First-principles data

Q: What does DFT-r2SCAN give for SrPdGa2 in R-3m, no. 166?
A: The ⟨q_Bader⟩(Sr) is 1.37 e, the ⟨q_Bader⟩(Pd) is -1.01 e and the ⟨q_Bader⟩(Ga) is -0.18 e.

Q: What does DFT-r2SCAN give for Sc2MnFe3 in P63/mmc?
A: The ⟨q_Bader⟩(Sc) is 1.43 e, the ⟨q_Bader⟩(Mn) is -0.38 e and the ⟨q_Bader⟩(Fe) is -0.83 e.